Computed values

DFT (PBEsol) gives Nb₁₁V (Cmmm) (remark: without LO-TO splitting) a highest optical phonon frequency at Γ of 228 cm-1.
PET-OMAD-S (machine-learned potential) gives Cs₂NiTeO₆ (P3̄m1) (remark: without LO-TO splitting) a highest optical phonon frequency at Γ of 702 cm-1.
DFT (PBEsol) gives CrFeSi₂ (Fm3̄m) (remark: without LO-TO splitting) a highest optical phonon frequency at Γ of 347 cm-1.
SevenNet-0+D3(BJ) (machine-learned potential) gives LiHg₂TlO₄ (I4̄2m) (remark: without LO-TO splitting) a highest optical phonon frequency at Γ of 450 cm-1.